crystal & symmetry & case & method & remark & result \\
\hline
Si nitride Si-N bond cleavage by H2F3⁻ (Si(OH)3-N(SiH3)2 cluster, aqueous phase) & - & associative attack at 1 molar etchant, with 3 more water molecules included explicitly & ωB97M-V/SMD//B3LYP-D4 & this method missed its lab check; the change with temperature is unreliable; ωB97M-V's Si-N barriers are far below those from measured etch rates & Gibbs energy of activation at 80 °C taken as the largest increase from the reactants or any preceding minimum 62.4 kJ mol⁻¹; log10 of the per-bond transition state theory rate in s⁻¹ at 80 °C in 1 M etchant 3.6 \\
BHBr2(a) → BBr2(a) + H(a) on the Mo(111) facet & - & - & optB88-vdW//rev-vdW-DF2 & the same calculation in rev-vdW-DF2 missed its lab check; only an estimate, as no saddle converged; a reactant or product has no intact minimum; further bonds break past the saddle & reaction barrier measured from the adsorbed reactant 0.77 eV; transition-state energy relative to the gas-phase reactant -2.13 eV \\
GaN & P63mc & O on N's site at the threading mixed (a+c) dislocation, Burgers vector 1/3⟨11-23⟩, line along [0001], glide plane (1-100), lowest core structure found, one defect per 10.4 Å of line & HSE06 on r²SCAN geometries & the same calculation in r2SCAN missed its lab check in Si; may not be converged with the cell's size & Eb to the dislocation (q = +1, Eb > 0 attractive) 1.36 eV \\
amorphous Si3N4 with surface densities of 4.3 NH2 and 4.3 NH per nm² & - & reaction C3H7Cl2Si* + H2O → C3H8Cl2OSi + H* at a full inhibitor layer of trichloro(propyl)silane (bound by Si(nPr)Cl3 + H* → SiC3H7Cl2* + HCl; 2.6 per nm²), simulation cell cross-section 1.16 nm² & rev-vdW-DF2//r²SCAN+rVV10 & r2SCAN+rVV10 missed its lab check on layers' densities and losses; a higher saddle may lie on the way; its edge-sharing tetrahedra may be unusually reactive; one patch of a glass that a learned potential made; the slab has a lower form & Ea from the adsorbed state 1.11 eV; ΔETS (vs. separated reactants) 0.80 eV \\
beta-MgPd3 & Pm-3m, No. 221 & grain-boundary-free, perfectly rough surfaces (p = 0), orientationally averaged & r²SCAN + spin-orbit coupling + a Boltzmann size-effect model & not checked against measurements; its bulk resistivity comes from a calculation that missed its lab check & electrical resistivity at T = 295 K for a square cross-section interconnect line with 5 nm width 28.5 uOhm cm; electrical resistivity at T = 295 K for a square cross-section interconnect line with 10 nm width 19.1 uOhm cm; electrical resistivity at T = 295 K for a square cross-section interconnect line with 20 nm width 14.1 uOhm cm; electrical resistivity at T = 295 K for a square cross-section interconnect line with 50 nm width 10.9 uOhm cm \\
bare TiN(100) & - & butylamine adsorbed, 1.16 nm² cell & r²SCAN+rVV10 & - & shortest distance from the molecule's N to the surface's Ti 2.30 Å; net Bader charge of the adsorbed molecule -0.01 e \\
the gas-phase reaction Hf(CH3CH(CH3)O)4 + SiH3OH → Hf(CH3CH(CH3)O)3(OSiH3) + CH3CH(CH3)OH & - & second reactant: a molecular model of a lone silanol, in its smallest model; surface modeled: silica & transition-state theory with Eckart tunneling on PBE0-D3(BJ)//ωB97X-D3(BJ) & not checked against measurements; overstated, as the saddle lies below the reactants & log10 rate constant (cm3 molecule-1 s-1, 100 °C, high-P limit) -11.8; log10 rate constant (cm3 molecule-1 s-1, 200 °C, high-P limit) -12.9; log10 rate constant (cm3 molecule-1 s-1, 300 °C, high-P limit) -13.6; log10 rate constant (cm3 molecule-1 s-1, 400 °C, high-P limit) -14.1 \\
amorphous Al2O3 with 7.2 OH per nm² & - & WCl5 adsorbed, 1.11 nm² cell, gas at 10 Pa & transition-state theory on optB88-vdW//r²SCAN+rVV10 & not checked against measurements; includes a surface proton's move; one patch of a glass that a learned potential made; the adsorbed molecule has a nearly broken bond; the slab has a lower form & log10 θeq of the intact molecule at 250 °C, neglecting reactions 0.0 \\
low-density non-crystalline InGaZnO4 (mass density 4.75 g/cm³) & - & O atom (bonded to 1 In, 1 Ga and 1 Zn; 3.73 Å from the defect) at interstitial H (charge +1; as a hydroxyl; nearest metals Ga at 2.5 Å, Ga at 2.7 Å, In at 2.8 Å, Ga at 3.3 Å and Ga at 3.9 Å) & r2SCAN & not checked against measurements; a learned potential made the glass; includes a lasting rearrangement of the glass; without the cell's charged background, about 0.2 eV higher per unit of positive charge; with the core hole its sign may differ & initial-state ΔBE(O 1s) vs. the O mean in the defect-free film 0.33 eV; O 1s binding energy shift without final-state effects, relative to the same atom in the absence of the defect -0.13 eV \\
copper at a Σ5 coincidence-site-lattice symmetric tilt boundary in fcc Ir, (210) plane and [001] tilt axis & - & solute in place of Ir, solute density per area 6.05 nm⁻² & PBEsol + Landauer transport & the same calculation in r2SCAN missed its lab check on pure metals' clean boundaries; may not be converged & change in specific resistance relative to the clean grain boundary 0.509 fΩ m²; RA 0.957 fΩ m²; 1 − T̄ (T̄ = mean electron transmission probability) 66.4 %; conductance per area from the Landauer formula 0.6939 ×10¹⁵ S/m² \\
gaseous SrI & - & name: strontium monoiodide & CCSD(T)//ωB97X-D3(BJ) & not checked against measurements; the neutral has a lower form; probably a little low, as the bonds to iodine come out too short & vertical electron affinity 1.24 eV \\
free-standing (011) slab of monoclinic (P21/c) Hf0.5Zr0.5O2 with 10 cation layers & - & clean surfaces, Hf and Zr occupying alternate lattice planes & r²SCAN+rVV10 & this method missed its lab check & deviation of the cation interplanar spacing d_1,2 from its bulk value (planes indexed from the surface, averaged over the two film surfaces) -17.4 %; deviation of the cation interplanar spacing d_2,3 from its bulk value (planes indexed from the surface, averaged over the two film surfaces) 6.0 %; deviation of the cation interplanar spacing d_3,4 from its bulk value (planes indexed from the surface, averaged over the two film surfaces) -2.9 %; deviation of the cation interplanar spacing d_4,5 from its bulk value (planes indexed from the surface, averaged over the two film surfaces) 1.0 %; deviation of the cation interplanar spacing d_5,6 from its bulk value (planes indexed from the surface, averaged over the two film surfaces) -1.2 % \\
a-In–Ga–Zn–O with cation ratio In:Ga:Zn = 2:2:1 & - & O atom (of a hydroxyl; neighbours Ga at 2.02 Å (which has 5 O), Zn at 2.07 Å (4 O), In at 2.48 Å (6 O); H at 0.979 Å; 0.98 Å from the defect) at interstitial H (charge +1; as a hydroxyl; nearest metals Ga at 2.5 Å, Zn at 2.6 Å, In at 2.8 Å, In at 2.8 Å and In at 3.0 Å), broadening of 1 eV, energy axis shifted so the ZnO peak matches experiment & r²SCAN with half a core hole & such values missed their lab check; a learned potential made the glass & X-ray absorption onset E_onset at the O K edge (0.25 Mb criterion) 533.64 eV; normalized first moment of the O K-edge XAS spectrum over 528–548 eV 539.76 eV; E_peak of the O K-edge absorption (single peak) 537.8 eV \\
clean W(110) & - & reaction Mo(CO)6 → Mo(CO)6* (between the inhibitors) at a full inhibitor layer of (dimethylamino)trimethylsilane (bound by SiMe3(NMe2) → SiC5H14N* + ½ H2; 2.0 per nm²), lateral cell area 1.48 nm², under 10 Pa of gas & transition-state theory on optB88-vdW//r²SCAN+rVV10 & not checked against measurements; from a constrained structure, not a true saddle; the inhibitors move aside, over an unknown barrier; the top may be a constrained point on the way into the layer; with estimated vibrations & log10 of the net rate per site in s⁻¹ at 150 °C, ignoring competing reactions 2.0; log10 of the net rate per site in s⁻¹ at 250 °C, ignoring competing reactions 1.2; log10 of the net rate per site in s⁻¹ at 350 °C, ignoring competing reactions 0.7 \\
quartz (SiO2) & P3_221, No. 154 & C_Si defect, charge 0, C2 symmetry, local vibrational mode: the 2nd highest of 6, in a phonon gap & PBEsol at r²SCAN's lattice & its lab check passed, but had no case like this & harmonic wavenumber ν̃ 996 cm-1 \\
argutite (GeO2) & - & W_Ge defect, charge-state-specific ground-state geometry & HSE06 & not checked against measurements & ΔV_rel (q = +2, EF = EV) 7.1 Å3; trace of the relaxation volume tensor for q = +2, EF at the CBM 24.0 Å3; strain derivative of the defect formation energy, dE_f/dε, for biaxial tension in the (001) plane, q = +2, EF at the VBM -137 meV/%; linear coefficient of E_f(ε) for uniaxial stress in the [100] direction, ε > 0 in tension, charge state +2, εF at the VBM -38 meV/% \\